According to r2SCAN, orthorhombic Sc3AgS in Pnma, no. 62 has a spectral width of the indefinite-permittivity range of 0.00 eV and a mean imaginary part of the interband dielectric function from 800 to 2500 nm of 38.
According to r2SCAN, La2IrGa3 in Cm has a PDOS(E_F) of lanthanum 5d orbitals per eV per atom of La of 0.71, a PDOS(E_F) of lanthanum 4f orbitals per eV per atom of La of 0.091, a PDOS(E_F) of iridium 5d orbitals per eV per atom of Ir of 0.38, a PDOS(E_F) of gallium 4s orbitals per eV per atom of Ga of 0.052 and a PDOS(E_F) of gallium 4p orbitals per eV per atom of Ga of 0.37.
At the r2SCAN level, rhombohedral AgGa2Al in R3m, no. 160 shows an average net Bader charge per Ag atom of -0.12 e, an average net Bader charge per Ga atom of -0.32 e and an average net Bader charge per Al atom of 0.77 e.
At the r2SCAN level, rhombohedral Ca2LaAg9 in R-3m, no. 166 shows a 11 component of the elastic stiffness tensor in Voigt notation of 100 GPa, a 12 component of the elastic stiffness tensor in Voigt notation of 58.5 GPa, a 13 component of the elastic stiffness tensor in Voigt notation of 53.3 GPa, a 33 component of the elastic stiffness tensor in Voigt notation of 115 GPa, a 44 component of the elastic stiffness tensor in Voigt notation of 20.3 GPa and a 14 component of the elastic stiffness tensor in Voigt notation of 4.3 GPa.
According to r2SCAN+U shifted to the HSE06 gap, tetragonal ZrVO4 in I4_1/a, no. 88 has an index of refraction at 589 nm for light polarized perpendicular to the c-axis of 2.42 and a refractive index at 589 nm for light polarized along c of 2.37.
At the r2SCAN+rVV10 level, monoclinic Ba2CaAl2Sb4 in C2/m, no. 12 shows an electric field gradient V_zz at Ba of -1.43 ×10²¹ V/m², an asymmetry parameter of the electric field gradient at Ba of 0.32, an absolute value of eQV_zz/h at the barium nucleus of 8.14 MHz, a max. NQR freq. (Ba) of 4.14 MHz, an electric field gradient V_zz at Ca of 3.00 ×10²¹ V/m² and an asymmetry parameter of the electric field gradient at Ca of 0.04.
According to HSE06, Al2Se5 in C2/m has a theoretical bandgap energy of 2.06 eV.
According to r2SCAN+rVV10, Ca5As8 in C2/m has an average net Bader charge per Ca atom of 1.44 e and an average net Bader charge per As atom of -0.90 e.
According to r2SCAN+rVV10, orthorhombic RbMnPu2Se4 in Cmcm, no. 63 has a magnetization of 0.31 T and a DOS spin polarization at E_F of 100 %.
At the r2SCAN level, orthorhombic Sr2Pd4Ga3 in Cmce, no. 64 shows an ε″ (interband, 0.5 eV) of 95, an ε″ (interband, 0.75 eV) of 59, an ε″ (interband, 1 eV) of 38, an ε″ (interband, 1.25 eV) of 25, an ε″ (interband, 1.5 eV) of 21 and an ε″ (interband, 2 eV) of 13.
According to r2SCAN, tetragonal Ca2CuSn in P4/mmm, no. 123 has an ε″ (interband, 0.5 eV) of 46, an ε″ (interband, 0.75 eV) of 30, an ε″ (interband, 1 eV) of 16, an ε″ (interband, 1.25 eV) of 14, an ε″ (interband, 1.5 eV) of 11 and an ε″ (interband, 2 eV) of 13.
At the r2SCAN level, LiIr in P-6m2 (remark: metallic, and in good metals electrons carry most of the heat) shows an electronic thermal conductivity LσT at room temperature (Wiedemann–Franz) of 73 W/(m·K), a bulk/shear modulus ratio of 2.39, a longitudinal speed of sound of 4.43 km s⁻¹, a shear wave velocity of 2.30 km s⁻¹, a mean sound velocity v_m of 2.57 km s⁻¹, a Debye temp. of 324 K and a κ_ph,min of 0.90 W/(m·K).
According to r2SCAN, tetragonal CrPd5As in P4/mmm, no. 123 has an electric field gradient V_zz at Cr of -0.58 ×10²¹ V/m², an asymmetry parameter of the electric field gradient at Cr of 0.00, an absolute value of eQV_zz/h at the chromium nucleus of 2.12 MHz, a max. NQR freq. (Cr) of 1.06 MHz, an electric field gradient V_zz at As of 1.75 ×10²¹ V/m² and an asymmetry parameter of the electric field gradient at As of 0.00.
At the r2SCAN level, orthorhombic SnTeO4 in Pnc2, no. 30 shows an enthalpy of formation of -1.35 eV/atom.
According to r2SCAN, tetragonal La2PdCu3P4 in P-4m2, no. 115 has a DOS(E_F) of 0.30 per eV per atom.
According to r2SCAN, trigonal Tl3CdNp2O9 in P-3m1, no. 164 has a hole effective mass in the ab plane of 1.6 m₀ and a hole effective mass along the c axis of 1.8 m₀.
At the r2SCAN level, rhombohedral Y8As3NSe4 in R-3m, no. 166 shows an optical dielectric constant (real part, 633 nm) of 2.4 and an imaginary part of the relative permittivity at 633 nm of 2.3.
At the r2SCAN+rVV10 level, RbKSnBr4 in I4mm shows an energy spacing of the two uppermost valence bands of 2.27 eV.
At the r2SCAN level, orthorhombic NdRhSi2 in Cmcm, no. 63 shows an ω_p of 4.93 eV, an rms band velocity at the Fermi level of 6.42 ×10⁵ m/s, a ρ_0 × λ of 13.6 ×10⁻¹⁶ Ω m², a lowest plasma frequency ω_p of 3.00 eV, a maximum plasma frequency of 6.05 eV and a ρλ product along the best axis of 9.17 ×10⁻¹⁶ Ω m².
According to r2SCAN, tetragonal Ir2MnGa in P4/mmm, no. 123 has a number of 4p electrons per gallium atom in filled states of 2.4 and an occupied Ga 4p band centre relative to E_F of -4.88 eV.
At the r2SCAN level, orthorhombic Cu3Al in Immm, no. 71 shows a volume-specific absorption cross-section σ_abs/V of a small sphere in H₂O (400–700 nm) of 23 μm²/μm³ and a volume-specific absorption cross-section σ_abs/V of a small sphere in H₂O (700–1350 nm) of 1.2 μm²/μm³.
According to r2SCAN, Pd14BiSb in P4/mmm has a Pd–Pd nearest-neighbor distance of 2.75 angstrom, a d_NN(Pd–Sb) of 2.79 angstrom and a d_NN(Pd–Bi) of 2.82 angstrom.
According to r2SCAN+rVV10, monoclinic InTe5 in Cm, no. 8 has an ε″ (interband, 3 eV) of 5.9 and an ε″ (interband, 5 eV) of 3.2.
At the r2SCAN level, orthorhombic Ti2PdN in Cmcm, no. 63 shows a mass per unit volume of 7.09 g/cc.